Within r2SCAN+rVV10, the reaction Si(SiH3)4(g) + H* → Si(SiH3)3* + SiH4(g) (exchange with a surface group; the two bonds swap partners) at a surface Si atom on H:Si(110) surface (calculated in a cell of 1.25 square nanometers) is found to have a length of the new Si-Si bond in the product of 2.38 Å.